DFT (PBEsol) predicts that the Al_Ge defect (next to 1 Au, 3 Pt and 6 Zn) in Zn2AuPtGe2 (R3m) (1 in 8) has a DOS near E_F (about ±0.4 eV) of 0.377 states/eV per atom. PET-MAD-S 1.6 (machine-learned potential) gives ordered Al0.5Ga0.5P (P-4m2) an atomic volume of 20.4 Å³/atom. vdW-DF2 gives AuScSi (P-62m) a DOS near E_F (about ±0.4 eV) of 0.299 states/eV per atom. LAK gives a 2D sheet of Ge2Sc2S5 (P-3m1) (1 layer) an EA of 4.76 eV. MACE-MPA-0 (machine-learned potential) predicts that Al6ThLu (11-20) (P-6m2) (12.6 Å film) has a surface energy of 1.12 J/m^2. DFT (PBE) predicts that AgCo (11-20) (R-3m) (5.4 Å film) has a workfunction of 4.23 eV. PET-MAD-S 1.6 (machine-learned potential) predicts that LiC (010) (Immm) (12.1 Å film) has a surface energy of 0.96 J/m^2. rSCAN predicts that a 2D sheet of Bi6Te6Se2S (remark: doubtful: it includes the strain energy of another functional's geometry) has an E_form of -0.32 eV/atom.